Calculated properties

ordered CdAl₀.₅In₁.₅S₄ (R3̄m) was studied in PBEsol, where its static dielectric constant equals 13.1.
VPt₄S₃Se₇ (P3m1) was studied in r2SCAN+D3(BJ), where its formation energy equals -0.52 eV per atom.
Within HSE06, barium nickel trioxide (BaNiO₃) (P6₃mc) (biaxially strained by +2.25% in the (0001) plane) is found to have a calculated smallest direct gap of 3.156 eV.
Nb₃SbO₈F₄ (Pmm2) was studied in PBEsol, where its formation energy equals -2.58 eV per atom.
Within r2SCAN, the Cd-Pt-Sn compound Cd₂PtSn (Cmc2₁) (+0.5% uniaxial strain parallel to [001]) is found to have a volume of 21.1 Å³ per atom.
Within r2SCAN+SOC, the Y-Au-Pd compound Y₂AuPd₃ (P4mm) (+1% uniaxial strain parallel to [100]) is found to have a calculated band gap of 0.00 eV.
Within r2SCAN, ordered Ge₀.₅Sn₀.₅Te (P4/mmm) (strained +3% in shear between [001] and [110]) is found to have a calculated band gap of 0.00 eV.
Within SevenNet-0 (machine-learned potential), the Pd-Ni-Au-In compound Pd₄NiAuIn₆ (I4/mmm) is found to have a volume of 18.2 Å³ per atom.
Within PBEsol, corundum-type divanadium trioxide (R3̄c) is found to have a density of states within about 0.2 eV of the Fermi level of 0.304 states/eV per atom, a spin polarisation near the Fermi level of 23.11 % and a largest spin moment on one atom of 1.018 μB. Experimentally, V2O3 (R-3c) has an ordered moment of 1.2 μB (for V).
Within r2SCAN, Ag2ZnGeS4 (I-42m) is found to have a hole mass (harmonic mean over directions) of 0.399 m_e.
ordered Mg₀.₅Cd₀.₂₅Hg₀.₂₅Te (I4̄) was studied in r2SCAN, where its volume equals 34.5 Å³ per atom.
the platinum tantalum niobium telluride PtTaNbTe₆ (Cm) (biaxially strained by -3% in the (001) plane) was studied in r2SCAN+rVV10, where its volume equals 26.1 Å³ per atom.
P2-sodium cobalt oxide (P6₃/mmc) was studied in r2SCAN, where its calculated band gap equals 1.67 eV.
Within r2SCAN, the Li-Lu-Ni-Pb compound LiLuNiPb (F4̄3m) (biaxially strained by +1% in the (001) plane) is found to have a hole mass (harmonic mean over directions) of 0.213 m_e, an energy relative to the unstrained cell of 1.641 meV/atom and a mean in-plane stress, positive in tension of 1.499 GPa.
ordered KSnAs₀.₅Sb₀.₂₅P₀.₂₅ (Cm) (in the K₄Pb₄As₂SbP lattice) was studied in PBEsol, where its calculated band gap equals 0.33 eV.
Within r2SCAN, trisilver phosphate (Ag₃PO₄) (P4̄3m) is found to have a median energy of the optical transitions of 7.964 eV.
BaZnInGa2 (Imm2) was studied in HSE12s, where its calculated band gap equals 0.00 eV.
the Ta-Au-Ni compound TaAu₃Ni (C2/c) was studied in PET-OMat-S (machine-learned potential) (remark: without LO-TO splitting), where its highest zone-center phonon frequency equals 177 cm⁻¹.
Within PET-OMat-S (machine-learned potential), In₂Al₃N₄Sb (Imm2) is found to have a shear modulus (Hill average) of 53.28 GPa, a Young's modulus (Hill average) of 137.6 GPa, a Poisson's ratio (Hill average) of 0.291, a longitudinal speed of sound in a polycrystal of 5.863 km/s, a transverse speed of sound in a polycrystal of 3.182 km/s and an elastic Debye temperature of 424.8 K.
the manganese titanium vanadium selenide MnTiVSe₄ (Cm) (magnetic configuration: parallel) was studied in r2SCAN, where its volume equals 20.7 Å³ per atom.
the barium lead cobalt germanide BaPbCoGe₂ (I4mm) was studied in HSE06, where its lowest optical phonon at the zone centre (negative if imaginary) equals 63.85 cm⁻¹.
the strontium magnesium zinc fluoride SrMgZnF₆ (P312) (biaxially strained by -1% in the (0001) plane) was studied in PBEsol, where its energy relative to the unstrained cell equals 1.068 meV/atom and its mean in-plane stress, positive in tension equals -1.069 GPa.
Within PBEsol, TaPt (Pmma) is found to have a formation energy of -0.65 eV per atom.
Within optB88-vdW, FeV2S6 (C2/m) (+2% uniaxial strain along [010], other dimensions held) is found to have a calculated band gap of 0.00 eV.